Simulation summary

At the r2SCAN level, a Zn atom (bonded to 4 O; 3.13 Å from the defect) at an O vacancy holding one H (charge +1; as H on metal; the missing O was bonded to 4 Zn; nearest metals Zn at 1.8 Å, Zn at 1.8 Å, Zn at 2.0 Å, Zn at 2.4 Å and Zn at 3.1 Å) in a-InZnO (In:Zn = 1:2) (remark: not checked against measurements; a learned potential made the glass; without the cell's charged background, about 0.2 eV higher per unit of positive charge; with the core hole its sign may differ) shows an initial-state chemical shift of the Zn 1s binding energy from its mean in the defect-free film of 0.12 eV and an initial-state Zn 1s core-level binding energy shift relative to the same atom in the defect-free structure of -0.04 eV.